DFT results

According to r²SCAN, orthorhombic PtSe4Sn (110) (space group Imma, no. 74) (10.9 Å thick film) has an ionization potential (IP) of 5.75 eV.

At the GGA-PBEsol level, trigonal ordered Sc0.5Ga0.5N (11-20) (space group P3m1, no. 156) (6.8 Å thick film) shows an ionization potential (IP) of 4.50 eV.

At the GGA-PBEsol level, hexagonal Lu2O3 (0001) (5.8 Å thick film) shows an ionization potential (IP) of 6.48 eV.

At the GGA-PBE level, the (100) surface of Al5P4As (space group I-4) (4.4 Å film) shows an ionization potential (IP) of 5.48 eV.